Computed values

| Compound | Symmetry | System | Functional | Remark | Result |
|---|---|---|---|---|---|
| LaNb2Al4 | I4/mmm | (100) surface plane, 14.0 Å film | DFT (LDA) | - | mean density of states in a window of roughly ±0.2 eV centred on EF 0.745 states/eV per atom |
| Sc2TiZn3 | P4/mmm | (110) surface plane, 6.9 Å film | DFT-r2SCAN | - | mean density of states in a window of roughly ±0.2 eV centred on EF 1.093 states/eV per atom |
| CoNiB | Fdd2 | (010) surface plane, 4.6 Å film | DFT-HSE06 | - | mean density of states in a window of roughly ±0.2 eV centred on EF 0.239 states/eV per atom; spin polarization near EF -0.54 %; maximum local spin moment 1.532 μB |
| HfNb5C4 | C2/m | (100) surface plane, 6.6 Å film | HSEsol | doubtful | mean density of states in a window of roughly ±0.2 eV centred on EF 0.617 states/eV per atom |
| Pd3Sb2 | Ibam | (010) surface plane, 5.4 Å film | DFT-r2SCAN | doubtful | mean density of states in a window of roughly ±0.2 eV centred on EF 0.659 states/eV per atom |
| Hf2CN | P4/nmm | (110) surface plane, 6.8 Å film | DFT-HSE06 | - | mean density of states in a window of roughly ±0.2 eV centred on EF 0.169 states/eV per atom |
| ZrTiPdIn | P4mm | (110) surface plane, 10.6 Å film | DFT-HSE06 | - | mean density of states in a window of roughly ±0.2 eV centred on EF 0.553 states/eV per atom |
| Y3PdAl5 | P-62m | (10-10) surface plane, 18.1 Å film | DFT-HSE06 | - | mean density of states in a window of roughly ±0.2 eV centred on EF 0.436 states/eV per atom |
| NbRh | - | thin (101)-oriented layer, about 11 Å thick, with V for the outermost Nb | DFT-HSE06 | - | mean density of states in a window of roughly ±0.2 eV centred on EF 0.510 states/eV per atom; spin polarization near EF 14.93 %; maximum local spin moment 2.275 μB |
| Au5Al | P-62m | (10-10) surface, 8.6 Å film | DFT-PBEsol | - | mean density of states in a window of roughly ±0.2 eV centred on EF 0.330 states/eV per atom |
| Hf4Zr2CN5 | C2/m | (010) surface plane, 9.6 Å film | SOGGA | - | mean density of states in a window of roughly ±0.2 eV centred on EF 0.383 states/eV per atom |
| Pt3Au2 | R-3m | (0001) surface, 11.6 Å film | DFT-r2SCAN | doubtful: the average over energy may be far from the value at the Fermi level itself, and can even change the other way | mean density of states in a window of roughly ±0.2 eV centred on EF 0.874 states/eV per atom |
| Sc2ZrO | P63/mmc | (11-20) surface, 7.9 Å film | DFT-PBEsol | - | mean density of states in a window of roughly ±0.2 eV centred on EF 0.970 states/eV per atom |
| V4Rh | C2/m | (001) surface, 10.5 Å film | DFT-r2SCAN | - | mean density of states in a window of roughly ±0.2 eV centred on EF 1.076 states/eV per atom |
| Zn2InSb2 | P-3m1 | - | r2SCAN+SOC | - | mean density of states in a window of roughly ±0.2 eV centred on EF 0.318 states/eV per atom |
| FeCo2Pt5Ni2 | P2/m | (110) surface plane, 6.9 Å film | DFT-HSE06 | - | mean density of states in a window of roughly ±0.2 eV centred on EF 0.232 states/eV per atom; spin polarization near EF -8.01 %; maximum local spin moment 3.578 μB |
| TaMo2 | P4/mmm | (110) surface plane, 6.7 Å film | r2SCAN+SOC | - | mean density of states in a window of roughly ±0.2 eV centred on EF 1.079 states/eV per atom |
| NbV2 | P63/mmc | (10-10) surface plane, 8.7 Å film | WC | - | mean density of states in a window of roughly ±0.2 eV centred on EF 1.209 states/eV per atom |
| LaY4Au5 | P4/mmm | (110) surface plane, 5.0 Å film | DFT-PBEsol | - | mean density of states in a window of roughly ±0.2 eV centred on EF 0.963 states/eV per atom |
| AgCu6 | Immm | (010) surface plane, 8.7 Å film | DFT-HSE06 | - | mean density of states in a window of roughly ±0.2 eV centred on EF 0.239 states/eV per atom |
| Ta4Nb5 | P-3m1 | - | DFT-PBEsol | - | mean density of states in a window of roughly ±0.2 eV centred on EF 1.376 states/eV per atom |
| Mg2B | C2/m | (100) surface plane, 10.8 Å film | r2SCAN+rVV10 | - | mean density of states in a window of roughly ±0.2 eV centred on EF 0.273 states/eV per atom |
| ordered Cr2In0.5Al0.5C | P-6m2 | - | BEEF-vdW | - | mean density of states in a window of roughly ±0.2 eV centred on EF 0.878 states/eV per atom |
| FeCoTe4 | P2/m | - | DFT-r2SCAN | - | mean density of states in a window of roughly ±0.2 eV centred on EF 0.421 states/eV per atom; spin polarization near EF -4.20 %; maximum local spin moment 2.261 μB |